Simulation summary

SevenNet-l3i5 (machine-learned potential) predicts that TiNb2Mn3 [P4/mmm] (+1% strain applied along the [100] axis) has an energy relative to the unstrained cell of 0.638 meV/atom and a uniaxial stress, positive in tension of 1.468 GPa.

GFN1-xTB (tight binding) predicts that Ga3P2As [P3m1] (-1.5% (0001) biaxial strain) has an energy relative to the unstrained cell of 4.761 meV/atom and a mean in-plane stress, positive in tension of -2.281 GPa.

Hartree-Fock+SOC predicts that LiRhF4 [Cmmm] (-1.2% strain applied along the [010] axis) has an energy relative to the unstrained cell of 0.176 meV/atom and a uniaxial stress, positive in tension of -0.418 GPa.

PBEsol predicts that TaIrSi [F-43m] (-1.5% strain applied along the [111] axis) has an energy relative to the unstrained cell of 3.651 meV/atom and a uniaxial stress, positive in tension of -4.386 GPa.